LAK + Boltzmann transport with a constant relaxation time predicts that WNi4 [I4/m] (r2SCAN structure) (remark: the same calculation in r2SCAN missed its lab check on Hall coefficients for a constant mean free path) has an initial slope dρ_H/dB of the ordinary Hall resistivity for B ∥ a at 295 K (negative if electron-like) of 3.79 ×10⁻¹⁰ m³/C, a low-field ordinary Hall coefficient RH at 295 K for B ∥ c of 1.64 ×10⁻¹⁰ m³/C and a low-field ordinary Hall constant at 295 K, averaged over field directions (positive if hole-like) of 3.08 ×10⁻¹⁰ m³/C. PBE0-D3(BJ)//ωB97X-D3(BJ) gives the gas-phase ion-pair formation e⁻ + SnMe2(OH) → SnMe(OH)⁺ + CH3⁻ + e⁻ (remark: not checked against measurements) a thermochemical onset at 0 K of 9.49 eV. dielectric-dependent range-separated hybrid r2SCAN predicts that free-standing monolayer h-BN (remark: the conduction band edge is a weakly bound state) has a calculated band gap, Eg of 7.72 eV. r²SCAN gives an O atom (bonded to 2 In and 2 Zn; 2.60 Å from the defect) at an O vacancy holding one H (charge +1; as H on metal; the missing O was bonded to 1 In, 1 Ga and 1 Zn; nearest metals In at 1.8 Å, Zn at 2.5 Å, Ga at 2.6 Å, In at 3.2 Å and Zn at 3.4 Å) in amorphous In-Ga-Zn-O (In:Ga:Zn = 1:1:4) (remark: such values missed their lab check; a learned potential made the glass) a C_Q(¹⁷O) of 3.19 MHz and a ηQ of 0.82.